DFT results

According to DFT (PBEsol), SiSn (F-43m, no. 216) (remark: doubtful: it includes the strain energy of another functional's geometry) has an energy difference ΔE with respect to the R-3m phase of -82.61 meV atom⁻¹.
According to WC, ZB indium monophosphide (remark: doubtful: it includes the strain energy of another functional's geometry) has an energy difference ΔE with respect to the R-3m phase of -100.2 meV atom⁻¹.
According to r2SCAN meta-GGA, O1-nickel(IV) oxide (remark: doubtful: it includes the strain energy of another functional's geometry) has an energy difference ΔE with respect to the R-3m phase of -7.99 meV atom⁻¹.
According to DFT-LDA, hafnium tin oxide (HfSnO4) (Cmmm, no. 65) (remark: doubtful: it includes the strain energy of another functional's geometry) has an energy difference ΔE with respect to the R-3m phase of -97.33 meV atom⁻¹.
At the r2SCAN meta-GGA level, hafnium niobium oxide (HfNbO4) (P21/c, no. 14) shows an energy difference ΔE with respect to the R-3m phase of -79.26 meV atom⁻¹.
At the DFT (PBE) level, Mg3ZnO4 (Pm-3m) (remark: doubtful: it includes the strain energy of another functional's geometry) shows an energy difference ΔE with respect to the R-3m phase of -4.64 meV atom⁻¹.
According to WC, face-centered cubic elemental lithium (remark: doubtful: it includes the strain energy of another functional's geometry) has an energy difference ΔE with respect to the R-3m phase of 4.08 meV atom⁻¹.
According to EAM (force field), bcc metallic silver has an energy difference ΔE with respect to the R-3m phase of 32.10 meV atom⁻¹.
At the r2SCAN meta-GGA level, magnesium zinc selenide (MgZnSe2) (R3m, no. 160) (remark: doubtful: it includes the strain energy of another functional's geometry) shows an energy difference ΔE with respect to the R-3m phase of -163.8 meV atom⁻¹.
At the r²SCAN+rVV10 level, rock-salt SiC (Fm-3m) (remark: doubtful: it includes the strain energy of another functional's geometry) shows an energy difference ΔE with respect to the R-3m phase of -57.47 meV atom⁻¹.
At the MACE-MPA-0 (machine-learned potential) level, lithium metagallate (LiGaO2) (P4/mmm, no. 123) shows an energy difference ΔE with respect to the R-3m phase of 165.4 meV atom⁻¹.
At the DFT-LDA level, ScAlN2 (I41/amd) shows an energy difference ΔE with respect to the R-3m phase of 48.06 meV atom⁻¹.
According to DFT-LDA, tolbachite (CuCl2) (C2/m) (remark: doubtful: it includes the strain energy of another functional's geometry) has an energy difference ΔE with respect to the R-3m phase of -38.11 meV atom⁻¹.
According to DFT (PBE), hafnium zirconate (HfZrO4) (I41/a, no. 88) has an energy difference ΔE with respect to the R-3m phase of -35.35 meV atom⁻¹.
According to DFT-LDA, ScHO2 (P21/m) (remark: doubtful: it includes the strain energy of another functional's geometry) has an energy difference ΔE with respect to the R-3m phase of 10.43 meV atom⁻¹.
At the LDA (VWN) level, 6H-cadmium diiodide (P3m1, no. 156) shows an energy difference ΔE with respect to the R-3m phase of 0.00 meV atom⁻¹.
At the DFT-LDA level, cadmium dichloride (CdCl2) (Fm-3m, no. 225) (remark: doubtful: it includes the strain energy of another functional's geometry) shows an energy difference ΔE with respect to the R-3m phase of 201.6 meV atom⁻¹.
According to PW91, magnesium dioxide (MgO2) (P42/mnm, no. 136) (remark: doubtful: it includes the strain energy of another functional's geometry) has an energy difference ΔE with respect to the R-3m phase of 779.1 meV atom⁻¹.
At the r2SCAN meta-GGA level, Ni3Fe intermetallic (Fm-3m, no. 225) (remark: doubtful: it includes the strain energy of another functional's geometry) shows an energy difference ΔE with respect to the R-3m phase of 14.36 meV atom⁻¹.
At the SevenNet-l3i5 (machine-learned potential) level, sodalite-type magnesium monoxide shows an energy difference ΔE with respect to the R-3m phase of 76.42 meV atom⁻¹.
At the LDA (VWN) level, GST-124 (GeSb2Te4) (I-4m2, no. 119) (remark: doubtful: it includes the strain energy of another functional's geometry) shows an energy difference ΔE with respect to the R-3m phase of 12.62 meV atom⁻¹.
According to LAK, CuAu-ordered InGaSb2 (remark: doubtful: it includes the strain energy of another functional's geometry) has an energy difference ΔE with respect to the R-3m phase of -382.8 meV atom⁻¹.
According to r2SCAN meta-GGA, NiFe intermetallic (Pm-3m, no. 221) (remark: doubtful: it includes the strain energy of another functional's geometry) has an energy difference ΔE with respect to the R-3m phase of 48.80 meV atom⁻¹.
At the r2SCAN meta-GGA level, dibismuth triselenide (Bi2Se3) (C2/c, no. 15) (remark: doubtful: it includes the strain energy of another functional's geometry) shows an energy difference ΔE with respect to the R-3m phase of 88.62 meV atom⁻¹.
According to DFT (PBE), hafnium tin sulfide (HfSnS4) (I41/a, no. 88) has an energy difference ΔE with respect to the R-3m phase of -174.3 meV atom⁻¹.
At the r2SCAN meta-GGA level, PdNi intermetallic (Pm-3m, no. 221) (remark: doubtful: it includes the strain energy of another functional's geometry) shows an energy difference ΔE with respect to the R-3m phase of 19.88 meV atom⁻¹.
At the MACE-MPA-0 (machine-learned potential) level, P3-sodium cobalt oxide shows an energy difference ΔE with respect to the R-3m phase of 23.17 meV atom⁻¹.
At the r2SCAN meta-GGA level, magnesium sulfide (MgS2) (R-3m, no. 166) (initial symmetry C2/m) shows an energy difference ΔE with respect to the R-3m phase of 0.00 meV atom⁻¹.
At the DFT (PBEsol) level, CoFe intermetallic (Cmmm, no. 65) (remark: doubtful: it includes the strain energy of another functional's geometry) shows an energy difference ΔE with respect to the R-3m phase of -74.75 meV atom⁻¹.